Simulation summary

formula; symmetry; functional; result
ScAg₂Zn₁₀; Fmmm; r2SCAN; "average Bader volume of Sc 13.1 Å³; average Bader volume of Ag 17.9 Å³; average Bader volume of Zn 15.3 Å³"
Ru3PtGa4; Pmmm; r2SCAN; "average Bader volume of Ru 16.3 Å³; average Bader volume of Pt 18.2 Å³; average Bader volume of Ga 10.7 Å³"
KBa₂Bi₂O₇; I4mm; r2SCAN; "average Bader volume of K 19.4 Å³; average Bader volume of Ba 24.4 Å³; average Bader volume of Bi 13.3 Å³; average Bader volume of O 15.4 Å³"
Cs₂SiOS₂; P-1; r²SCAN+rVV10; "average Bader volume of Cs 38.5 Å³; average Bader volume of Si 4.6 Å³; average Bader volume of O 16.5 Å³; average Bader volume of S 39.5 Å³"
GeSb₄S₇; P2₁/m; r²SCAN+rVV10; "average Bader volume of Ge 18.9 Å³; average Bader volume of Sb 21.9 Å³; average Bader volume of S 26.5 Å³"
C₁₁H₉N₅S; P-1; r²SCAN+rVV10; "average Bader volume of C 9.6 Å³; average Bader volume of H 6.2 Å³; average Bader volume of N 15.1 Å³; average Bader volume of S 32.1 Å³"
UB₁₂; Fm-3m; r2SCAN; "average Bader volume of U 16.0 Å³; average Bader volume of B 7.3 Å³"
PrTeCl; P4/nmm; r²SCAN+rVV10; "average Bader volume of Pr 20.3 Å³; average Bader volume of Te 39.2 Å³; average Bader volume of Cl 23.3 Å³"
Ba₃Nb₅O₁₅; P4/mbm; r2SCAN; "average Bader volume of Ba 22.5 Å³; average Bader volume of Nb 9.1 Å³; average Bader volume of O 13.7 Å³"
WRhZn; P4/nmm; r2SCAN; "average Bader volume of W 15.0 Å³; average Bader volume of Rh 15.6 Å³; average Bader volume of Zn 12.4 Å³"
YSi₃N₅; P2₁2₁2₁; r2SCAN; "average Bader volume of Y 14.1 Å³; average Bader volume of Si 3.1 Å³; average Bader volume of N 15.7 Å³"
CaLaIr; Pnma; r2SCAN; "average Bader volume of Ca 15.8 Å³; average Bader volume of La 24.7 Å³; average Bader volume of Ir 39.9 Å³"
LiAu₂; Cmcm; r2SCAN; "average Bader volume of Li 3.4 Å³; average Bader volume of Au 22.5 Å³"
Ba₄PdO₆; R-3c; r2SCAN; "average Bader volume of Ba 23.7 Å³; average Bader volume of Pd 11.2 Å³; average Bader volume of O 14.3 Å³"
Ca2AuAl7; P-4m2; r2SCAN; "average Bader volume of Ca 14.8 Å³; average Bader volume of Au 32.8 Å³; average Bader volume of Al 20.4 Å³"
Rb5SbO5; C2; r2SCAN; "average Bader volume of Rb 26.4 Å³; average Bader volume of Sb 12.2 Å³; average Bader volume of O 17.9 Å³"
CuI; P3m1; r²SCAN+rVV10; "average Bader volume of Cu 14.4 Å³; average Bader volume of I 37.9 Å³"
VSi; P213; r2SCAN; "average Bader volume of V 10.3 Å³; average Bader volume of Si 15.8 Å³"
KMnVCl₆; P312; r²SCAN+U+rVV10; "average Bader volume of K 21.5 Å³; average Bader volume of Mn 11.2 Å³; average Bader volume of V 9.3 Å³; average Bader volume of Cl 31.5 Å³"
LaAuSnTe₃; P2₁/m; r²SCAN+rVV10; "average Bader volume of La 23.5 Å³; average Bader volume of Au 23.1 Å³; average Bader volume of Sn 24.4 Å³; average Bader volume of Te 38.7 Å³"
Fe₁₄GaAl; Cmmm; r2SCAN; "average Bader volume of Fe 12.2 Å³; average Bader volume of Ga 13.2 Å³; average Bader volume of Al 7.6 Å³"
Ag2CrV2S6; C2/m; r2SCAN; "average Bader volume of Ag 26.2 Å³; average Bader volume of Cr 9.3 Å³; average Bader volume of V 9.1 Å³; average Bader volume of S 23.2 Å³"
Sn₂P₃O₁₀; P2₁/m; r2SCAN; "average Bader volume of Sn 17.3 Å³; average Bader volume of P 2.9 Å³; average Bader volume of O 16.1 Å³"
La₂MnGe₄; Amm2; r2SCAN; "average Bader volume of La 22.8 Å³; average Bader volume of Mn 14.1 Å³; average Bader volume of Ge 25.2 Å³"